Calculated properties

1. an isolated pair of neutral Si and Ca atoms, lowest electronic state found, head-on collision, by centre-of-mass energy: scalar-relativistic ωB97M-V (remark: not checked against measurements) closest-approach distance at 1 eV 2.090 angstrom, closest-approach distance at 3 eV 1.840 angstrom, closest-approach distance at 10 eV 1.505 angstrom, closest-approach distance at 30 eV 1.229 angstrom, closest-approach distance at 100 eV 0.950 angstrom, closest-approach distance at 300 eV 0.665 angstrom
2. an isolated pair of neutral P and Pb atoms, lowest electronic state found, head-on collision, by centre-of-mass energy: scalar-relativistic CCSD(T) (remark: not checked against measurements; lacks spin-orbit coupling, which matters here) closest-approach distance at 1 eV 1.863 angstrom, closest-approach distance at 3 eV 1.776 angstrom, closest-approach distance at 10 eV 1.602 angstrom, closest-approach distance at 30 eV 1.375 angstrom, closest-approach distance at 100 eV 1.089 angstrom
3. free pair of neutral bromine and krypton atoms, lowest-lying state found, central collision (b = 0), energy in the centre-of-mass frame: scalar-relativistic MP2 (remark: not checked against measurements) closest-approach distance at 1 eV 2.411 angstrom, closest-approach distance at 3 eV 2.122 angstrom, closest-approach distance at 10 eV 1.784 angstrom, closest-approach distance at 30 eV 1.457 angstrom, closest-approach distance at 100 eV 1.136 angstrom, closest-approach distance at 300 eV 0.859 angstrom
4. free pair of neutral technetium and hafnium atoms, lowest-lying state found, central collision (b = 0), energy in the centre-of-mass frame: scalar-relativistic Hartree-Fock (remark: not checked against measurements; lacks spin-orbit coupling, which matters here) closest-approach distance at 3 eV 1.916 angstrom, closest-approach distance at 10 eV 1.622 angstrom, closest-approach distance at 30 eV 1.394 angstrom, closest-approach distance at 100 eV 1.152 angstrom
5. free pair of neutral boron and manganese atoms, lowest-lying state found, central collision (b = 0), energy in the centre-of-mass frame: scalar-relativistic ωB97M-V (remark: not checked against measurements) closest-approach distance at 1000 eV 0.3114 angstrom, closest-approach distance at 3000 eV 0.1898 angstrom
6. free pair of neutral yttrium and rhodium atoms, lowest-lying state found, central collision (b = 0), energy in the centre-of-mass frame: scalar-relativistic ωB97M-V (remark: not checked against measurements) closest-approach distance at 1000 eV 0.670 angstrom, closest-approach distance at 3000 eV 0.475 angstrom
7. an isolated pair of neutral Cs and Au atoms, lowest electronic state found, head-on collision, by centre-of-mass energy: scalar-relativistic CCSD(T) (remark: not checked against measurements; less sure, as one determinant describes the pair poorly) closest-approach distance at 1000 eV 0.781 angstrom
8. an isolated pair of neutral Li and Ar atoms, lowest electronic state found, head-on collision, by centre-of-mass energy: scalar-relativistic CCSD(T) (remark: not checked against measurements) closest-approach distance at 1 eV 1.820 angstrom, closest-approach distance at 3 eV 1.541 angstrom, closest-approach distance at 10 eV 1.246 angstrom, closest-approach distance at 30 eV 0.960 angstrom, closest-approach distance at 100 eV 0.624 angstrom, closest-approach distance at 300 eV 0.4127 angstrom
9. free pair of neutral germanium and gold atoms, lowest-lying state found, central collision (b = 0), energy in the centre-of-mass frame: scalar-relativistic PBE0 (remark: not checked against measurements) closest-approach distance at 1 eV 1.825 angstrom, closest-approach distance at 3 eV 1.748 angstrom, closest-approach distance at 10 eV 1.596 angstrom, closest-approach distance at 30 eV 1.399 angstrom, closest-approach distance at 100 eV 1.152 angstrom, closest-approach distance at 300 eV 0.917 angstrom
10. free pair of neutral iron and arsenic atoms, lowest-lying state found, central collision (b = 0), energy in the centre-of-mass frame: scalar-relativistic CCSD(T) (remark: not checked against measurements; less sure, as one determinant describes the pair poorly) closest-approach distance at 100 eV 1.006 angstrom
11. free pair of neutral phosphorus and iridium atoms, lowest-lying state found, central collision (b = 0), energy in the centre-of-mass frame: scalar-relativistic CCSD(T) (remark: not checked against measurements; lacks spin-orbit coupling, which matters here) closest-approach distance at 1 eV 1.594 angstrom, closest-approach distance at 3 eV 1.547 angstrom, closest-approach distance at 10 eV 1.436 angstrom, closest-approach distance at 30 eV 1.271 angstrom, closest-approach distance at 100 eV 1.041 angstrom, closest-approach distance at 300 eV 0.816 angstrom
12. free pair of neutral fluorine and germanium atoms, lowest-lying state found, central collision (b = 0), energy in the centre-of-mass frame: scalar-relativistic CCSD(T) (remark: not checked against measurements) closest-approach distance at 1 eV 1.307 angstrom, closest-approach distance at 3 eV 1.266 angstrom, closest-approach distance at 10 eV 1.171 angstrom, closest-approach distance at 30 eV 1.030 angstrom, closest-approach distance at 100 eV 0.831 angstrom, closest-approach distance at 300 eV 0.615 angstrom